Calculations on the (010) surface of NbVO5 (Cm) (7.4 Å film) with PBE0+D3(BJ)-ATM yield a calculated lowest direct band-gap energy E_dir of 4.297 eV.
With DFT-PBE, we obtain for the (11-20) surface of PbCdSeTe (R3m) (8.7 Å film) a calculated lowest direct band-gap energy E_dir of 1.849 eV.